Calculated properties

1. MoZr₂Ti₂C₅ [R3m], (0001) biaxial strain, ε = +3%: PBEsol lattice strain perpendicular to the (0001) planes -1.967 %
2. Fe3C [Pnma], -0.75% biaxial strain in the (100) plane: LDA computed energy band gap 0.00 eV [measured: unstrained Fe3C (Pnma): band gap = 0 eV (a metal, no gap)]
3. RuCo [Cmmm], at a pressure of 6 GPa: r2SCAN magnetic moment 1.53 μB/atom
4. Ta2NbC3 [P-6m2]: r2SCAN ρ 10.35 g/cm3, mean nearest-neighbor separation 2.144 angstrom, unit-cell parameter a 3.713 angstrom, cell length c 13.19 angstrom, C-site bond length averaged over the 4 nearest neighbours 2.157 angstrom
5. Al2GaAs3 [I-4m2], +3% biaxial strain in the (110) plane, other dimensions held: HSE06@PBE computed energy band gap 1.71 eV
6. CoRuMo₂Ta₄ [R3̄m], (0001) biaxial strain, ε = +1%: PBEsol cell volume per atom 15.7 Å^3/atom
7. HfZn₂SiO₆ [R3], at a pressure of 4 GPa: HSE06@PBE computed Eg^dir 5.521 eV
8. TiCo2Ga [P4/mmm]: PBE electronic DOS in a window of about ±0.2 eV centered on the Fermi energy 0.697 states/eV per atom, Fermi-surface average of vF 2.709 10⁵ m/s
9. BiMnSbTe₄, freestanding sheet, +1.2% in-plane biaxial strain: r²SCAN+rVV10 computed energy band gap 0.79 eV
10. Si2N2O [Cmc21], at 5 GPa: revPBE+D3 harmonic mean of the directional hole effective masses 3.485 m₀
11. PbB₂GeO₆ [R3̄]: MACE-MPA-0 (machine-learned potential) cell volume per atom 11.4 Å^3/atom
12. Ga₆Zr₂C [Fm3̄m]: PBEsol electronic DOS in a window of about ±0.2 eV centered on the Fermi energy 0.584 states/eV per atom